First-principles data

Crystal & Space group & Method & Remark & Result \\
\hline
tetragonal Rb$_4$FeSe$_4$ & P4$_2$/nmc & r2SCAN+rVV10 & - & electrons per atom (filled shells, Rb 4p) 6.0; band centre from the Fermi level (filled shells, Rb 4p) -10.82 eV; electrons per atom (filled shells, Fe 3d) 6.3; band centre from the Fermi level (filled shells, Fe 3d) -3.68 eV; electrons per atom (filled shells, Se 4p) 5.0; band centre from the Fermi level (filled shells, Se 4p) -1.50 eV \\
monoclinic AuGe$_2$Se$_2$ & C2/m & r2SCAN+rVV10 & elastically unstable & elastic constant (C46) 2.1 GPa \\
orthorhombic LiCa$_7$Ge$_3$H$_3$ & Pnma & r2SCAN shifted to the HSE06 gap & - & refractive index at 589 nm (along a) 4.34; refractive index at 589 nm (along b) 3.81; refractive index at 589 nm (along c) 4.37 \\
trigonal Y$_2$PCl$_2$ & P$\bar{3}$m1 & r2SCAN+rVV10 & - & absorption of a small sphere in water (400 to 700 nm) 12 μm²/μm³; absorption of a small sphere in water (700 to 1350 nm) 26 μm²/μm³ \\